Simulation summary

DFT (PBEsol) predicts that SiGeO4 (space group I-4m2) has a theoretical band gap of 3.1 eV.

HSEsol predicts that natisite-type Li2TiSiO5 ((001) in-plane biaxial strain of +1.5%, no out-of-plane cell relaxation) has a theoretical band gap of 5.1 eV.

PBE+D3(BJ) gives gold scandium bromide (AuScBr4) (space group C2/m) a mean bond length between the Sc site and its 6 nearest neighbours of 2.673 Å.

DFT (PBEsol) gives ruthenium nickel germanide (RuNiGe4) (space group R-3m) a length of lattice vector a of 4.057 Å, a c of 20.12 Å, a density ρ of 7.820 g/cm³, a mean nearest-neighbour (NN) spacing of 2.467 Å, a minimum distance from Ni to its nearest neighbors of 2.445 Å and a longest Ni–neighbour distance in the first coordination sphere of 2.479 Å.